First-principles data

At the r2SCAN level, barium selenite (BaSeO3) in #11 shows an elastic constant (C44) of 18.9 GPa, an elastic constant (C55) of 24.7 GPa, an elastic constant (C66) of 37.3 GPa, an elastic constant (C15) of 7.2 GPa, an elastic constant (C25) of 3.8 GPa and an elastic constant (C35) of 11.7 GPa.
At the r2SCAN+U level, O24P5W4 in #9 shows an elastic constant (C46) of 20.6 GPa.
At the r2SCAN+rVV10 level, AuGa5Te8 in C2 shows an elastic constant (C46) of -0.2 GPa.
At the r2SCAN+rVV10 level, CaLa2ScSe4 in #10 shows an elastic constant (C11) of 119 GPa, an elastic constant (C12) of 34.7 GPa, an elastic constant (C13) of 59.2 GPa, an elastic constant (C22) of 118 GPa, an elastic constant (C23) of 60.2 GPa and an elastic constant (C33) of 102 GPa.
According to r2SCAN, C3Ga3Mo4Zr2 in #15 has an elastic constant (C44) of 96.2 GPa, an elastic constant (C55) of 98.6 GPa, an elastic constant (C66) of 107 GPa, an elastic constant (C15) of 2.3 GPa, an elastic constant (C25) of -3.6 GPa and an elastic constant (C35) of 1.7 GPa.
According to r2SCAN, MoNbTa14 in #65 has an elastic constant (C44) of 63.0 GPa, an elastic constant (C55) of 70.0 GPa and an elastic constant (C66) of 65.6 GPa.
At the r2SCAN+rVV10 level, Sr2CaS3 in Immm shows an elastic constant (C44) of 29.4 GPa, an elastic constant (C55) of 55.1 GPa and an elastic constant (C66) of 29.5 GPa.
At the r2SCAN level, NiRuS4 in #14 shows an elastic constant (C11) of 293 GPa, an elastic constant (C12) of 39.4 GPa, an elastic constant (C13) of 41.6 GPa, an elastic constant (C22) of 306 GPa, an elastic constant (C23) of 54.8 GPa and an elastic constant (C33) of 300 GPa.
At the r2SCAN+rVV10 level, C13H13NO2 in #4 shows an elastic constant (C44) of 5.1 GPa, an elastic constant (C55) of 7.7 GPa, an elastic constant (C66) of 6.0 GPa, an elastic constant (C15) of -5.0 GPa, an elastic constant (C25) of 0.3 GPa and an elastic constant (C35) of -4.6 GPa.
According to r2SCAN+rVV10, AsBiIn2 in #122 has an elastic constant (C11) of 66.8 GPa, an elastic constant (C12) of 38.0 GPa, an elastic constant (C13) of 38.5 GPa, an elastic constant (C33) of 65.8 GPa, an elastic constant (C44) of 29.8 GPa and an elastic constant (C66) of 28.6 GPa.
According to r2SCAN+rVV10, Br6K2Rb3Tl in #12 has an elastic constant (C11) of 40.4 GPa, an elastic constant (C12) of 5.0 GPa, an elastic constant (C13) of 6.5 GPa, an elastic constant (C22) of 27.5 GPa, an elastic constant (C23) of 19.4 GPa and an elastic constant (C33) of 26.4 GPa.
At the r2SCAN level, Ga3PtSr2 in #187 shows an elastic constant (C11) of 113 GPa, an elastic constant (C12) of 53.0 GPa, an elastic constant (C13) of 34.5 GPa, an elastic constant (C33) of 61.7 GPa and an elastic constant (C44) of 25.9 GPa.